DFT results

crystal	space group	system	theory	remark	result
Nb monovacancy on the mixed Nb–Si termination of C40-type NbSi<sub>2</sub>(11-20)	-	ideal bulk truncation, energetically most favorable termination	RPBE	not checked against measurements; this ideal face wouldn't be stable in equilibrium	effective formation energy E<sub>f</sub>,eff at T = 300 °C, referenced to the stoichiometric bulk 0.31 eV
4H-silicon carbide	-	Sc-O pair (Sc<sub>Si</sub>–O<sub>i</sub>), ground-state structure at each charge state q	hybrid DFT (HSE06)	the spin is unsure; not checked against measurements	Fermi level above E<sub>V</sub> at which the stable charge state changes between +1 and 0, for a hydrostatic volume change of -1.5% 0.327 eV; Fermi level above E<sub>V</sub> at which the stable charge state changes between +1 and 0, for a hydrostatic volume change of +1.5% 0.284 eV; thermodynamic transition level ε(+1/0) relative to the valence band maximum under -2% biaxial strain in the (001) plane 0.280 eV; thermodynamic transition level ε(+1/0) relative to the valence band maximum under +2% biaxial strain in the (001) plane 0.157 eV; CTL (+1/0) from the valence band edge at -1% strain, [100] uniaxial loading, most favourable orientation 0.240 eV; CTL (+1/0) from the valence band edge at +1% strain, [100] uniaxial loading, most favourable orientation 0.255 eV
isolated Ru atom on unsupported graphene with a 21.8° tilt GB made up of five- and seven-membered rings	-	-	rev-vdW-DF2 on r2SCAN+rVV10 geometries	the same calculation in r2SCAN+rVV10 missed its lab check	energy change from an adatom on the pristine sheet to the most stable site -0.29 eV
grain boundary diffusion of Ti along the Σ7 (321)[-111] symmetric tilt boundary in fcc Rh	-	-	RPBE	the same calculation in r2SCAN missed its lab check	segregation energy referenced to the solute's lowest-energy site in bulk Rh (negative values favor segregation) -0.03 eV
aqueous conversion of [WF3(OH)2(H2O)]⁻ (octahedral, triplet) to [WF3(OH)2]⁻ (trigonal bipyramidal, triplet)	-	balanced with H2O(l)	PBE0-D3(BJ)/SMD//B3LYP-D4 with no outer waters	not checked against measurements; a species may have a lower form	change in standard Gibbs free energy at 25 °C 9.9 kJ mol⁻¹
uncoated wurtzite-phase ZnO (10-10)	-	ordered monolayer of the thiol C6HF5S (R-SH → RS* + H*, R = pentafluorophenyl, H* on a surface anion), 2-molecule cell, 3.98 molecules/nm²	r2SCAN+rVV10 on rev-vdW-DF2 geometries	this kind of calculation missed its lab check; such changes were mostly too negative	change in work function after coating, taken as the vacuum-level step with band bending neglected 0.90 eV
aluminum nitride	P6<sub>3</sub>mc	N interstitial at a threading edge dislocation, Burgers vector 1/3⟨11-20⟩, line along [0001], glide plane (1-100), core structure: 4 ring, one defect per 10.0 Å of line	HSE06 on r2SCAN geometries	the same calculation in r2SCAN missed its lab check in Si; may include the metastable core's own relaxation	dislocation binding energy of the defect with charge -1, positive if attractive 5.33 eV; dislocation binding energy of the defect with charge +1, positive if attractive 3.96 eV; dislocation binding energy of the defect with charge 0, positive if attractive 4.58 eV
wurtzite Al0.75Sc0.25N with C on 2.08% of the anion sites and O on 2.08% of the anion sites	-	stress-free, one quasi-random Al36Sc12CN46O cell, uniform polarization reversal through the layered hexagonal structure	DFT-PBEsol	not checked against measurements	polarization reversal barrier 83.1 meV per formula unit; ΔE between final and initial polarization states, E<sub>final</sub> − E<sub>initial</sub>, with dopants kept on their original sites 5.4 meV per formula unit; P<sub>s</sub> = ΔP/2 along the c axis 111.4 μC/cm²
otherwise uncovered (110) surface of GaSb	-	reaction PH3(g) + Cl* → PH2* + HCl(g) (exchange with a surface group; the molecule's H atom bonds to the surface group's Cl atom, and the rest of the molecule stays on the surface) at a surface Ga atom, co-adsorbed H on an adjacent Sb, slab supercell with 1.58 nm² surface area per side	HSE06-D3(BJ)//r2SCAN+rVV10	not checked against measurements; the saddle may be that of another motion	activation barrier from the adsorbed state 1.18 eV; ΔE<sub>TS</sub> with reactants at infinite separation as reference 0.03 eV; backward barrier from the adsorbed products 0.00 eV; overall barrier height, largest energy difference between any state and a later, higher one, counting desorption 1.78 eV
Pd2Al3	P-3m1	free-standing 0.44 nm diameter [10-10] nanowire, 7 atoms per repeat, as Al4Pd3	PBEsol + non-self-consistent spin-orbit coupling on rescaled r2SCAN geometries	partly reconstructed from the ideal cut; run without spin, though it may be magnetic	N(E<sub>F</sub>) 0.550 states/(eV atom)
amorphous In-Ga-Zn oxide (In:Ga:Zn = 3:2:1)	-	In atom (bonded to 6 O at 2.08 to 2.50 Å), defect-free, quenched sample 6	DFT (r2SCAN)	such values missed their lab check, which had only other elements; a learned potential made the glass	¹¹⁵In quadrupolar coupling constant C_Q 252 MHz; asymmetry parameter η of the electric field gradient tensor 0.31
Ga vacancy in the interface region of an Al<sub>2</sub>O<sub>3</sub> overlayer on Ga-terminated GaAs(001)	-	6.1 Å into the GaAs from interface 1, the upper cation-terminated (001) face of GaAs against Al2O3, at a site bonded to 4 As, Fermi level at the VBM of GaAs, against α-Ga	hybrid DFT (HSE06)	one site in one model; the defect moves or rebonds away from this site; not converged with the cell's size; a hybrid's energy for a metal is a doubtful reference; not checked against measurements	defect formation energy in charge state +1 3.07 eV